First-principles data

4H-silicon carbide (space group P6₃mc), Rhᵢ, 4H polytype, charge 0, spin 1/2, about C1 symmetry, nucleus: Rh with 4 C at 1.96 to 2.21 Å and 6 Si at 2.14 to 2.57 Å, part of the defect, 1.96 Å from the atom with the most spin | DD-PBE0 on HSE06 geometries (remark: transition-metal guests' couplings missed their lab check; the orbital term is left out, and may be large) | isotropic ¹⁰³Rh hyperfine coupling a: 19.5 MHz | anisotropic ¹⁰³Rh hyperfine constant b (A∥ = a + 2b): 9.42 MHz